Compound, Symmetry, System, Theory, Remark, Result
TaAl3, "I4/mmm, tetragonal", "D0₂₂, shear on (001) in the [010] direction under P = 4 GPa, remaining stresses relaxed, stress and strain relative to the hydrostatic reference", RPBE, not checked against measurements; in r2SCAN an instability sets in before the peak, theoretical shear strength at the first true-stress peak 18.1 GPa; γ_eng at τ_peak 28 %
ZrO2, "Pca2_1, orthorhombic", "polar orthorhombic structure with a > c > b, (110) plane sheared in the [001] direction, all other stresses relaxed to zero", HSE06 on r2SCAN geometries, the same calculation in r2SCAN missed its lab check; the functionals may not fail in the same way, estimated ideal shear strength (ISS) at the peak strain from r2SCAN 5.40 GPa
Ge, "Fd-3m, cubic", "ordered alloy with Sn substituting for 1 of 8 Ge atoms, charge-neutral Ge7Sn cell with P-43m symmetry, sheared on the (111) plane in the [11-2] direction, remaining stresses relaxed to zero", HSE06 on r2SCAN geometries, "not checked against measurements; a rough estimate, from a coarse k-mesh; earlier instabilities weren't tested", estimated ideal shear strength (ISS) at the peak strain from r2SCAN 5.86 GPa
Hf, "P6_3/mmc, hexagonal", "sheared along [-12-10] on (10-10), cell otherwise free to relax", RPBE, the same calculation in r2SCAN missed its lab check, theoretical shear strength at the first true-stress peak 4.28 GPa
Ru2Al3, "I4/mmm, tetragonal", "Os2Al3-type crystal, [100] shear loading on (010), cell otherwise free to relax", RPBE, the same calculation in r2SCAN missed its lab check; in r2SCAN an instability sets in before the peak, theoretical shear strength at the first true-stress peak 23.6 GPa
BN, "P6_3mc, hexagonal", "wurtzite-type, sheared along [1-100] on (0001) with the remaining stresses relaxed to zero", RPBE, the same calculation in r2SCAN missed its lab check; in r2SCAN an instability sets in before the peak, theoretical shear strength at the first true-stress peak 67.5 GPa
TiSi2, "Cmcm, orthorhombic", "C49 structure, axes a < c < b, shear on (010) along [001], all other stresses relaxed", DFT (r2SCAN), this method missed its lab check, theoretical shear strength at the first true-stress peak 16.4 GPa; theoretical shear strength normalised by the shear modulus 0.127
CoAl, Pm-3m, "under a constant hydrostatic pressure of 4 GPa, in shear on (110) along [001], other stresses relaxed, stress and strain counted from the hydrostatic state", RPBE, not checked against measurements, theoretical shear strength at the first true-stress peak 22.0 GPa; γ_eng at τ_peak 28 %
Zr, "P6_3/mmc, hexagonal", "sheared along [1-100] on (0001), cell otherwise free to relax", DFT-PBEsol, the same calculation in r2SCAN missed its lab check, theoretical shear strength at the first true-stress peak 2.55 GPa
WS2, "P6_3/mmc, hexagonal", "2H, relaxed (pure) shear in the (10-10)[-12-10] system", optB88-vdW, the same calculation in r2SCAN+rVV10 missed its lab check; in r2SCAN+rVV10 an instability sets in before the peak, theoretical shear strength at the first true-stress peak 11.9 GPa
GaP, "F-43m, cubic", "sheared along [11-2] on (111), cell otherwise free to relax", RPBE, the same calculation in r2SCAN missed its lab check; another distortion may set in much earlier, theoretical shear strength at the first true-stress peak 7.10 GPa
MoP, "P-6m2, hexagonal", "WC-type crystal, [-12-10] shear loading on (10-10), cell otherwise free to relax", DFT-PBEsol, the same calculation in r2SCAN missed its lab check, theoretical shear strength at the first true-stress peak 15.4 GPa
NbAl3, "I4/mmm, tetragonal", "D0₂₂, ideal shear in the (001)[010] system, relaxed (other stresses zero)", DFT-PBEsol, the same calculation in r2SCAN missed its lab check; in r2SCAN an instability sets in before the peak, theoretical shear strength at the first true-stress peak 19.5 GPa
IrSi, "Pnma, orthorhombic", "structure type MnP, b < a < c, shear plane (100), shear direction [010], all other σij = 0", RPBE, the same calculation in r2SCAN missed its lab check, theoretical shear strength at the first true-stress peak 8.07 GPa
CoSi2, "Fm-3m, cubic", "fluorite structure, (111)[11-2] shear, other stress components relaxed", DFT-PBEsol, the same calculation in r2SCAN missed its lab check; in r2SCAN an instability sets in before the peak, theoretical shear strength at the first true-stress peak 21.0 GPa
GaAs, "F-43m, cubic", "ordered alloy with Sb substituting for 1 of 4 As atoms, charge-neutral Ga4As3Sb cell with P-43m symmetry, sheared on the (111) plane in the [11-2] direction, remaining stresses relaxed to zero", HSE06 on r2SCAN geometries, "not checked against measurements; a rough estimate, from a coarse k-mesh; earlier instabilities weren't tested", estimated ideal shear strength (ISS) at the peak strain from r2SCAN 6.03 GPa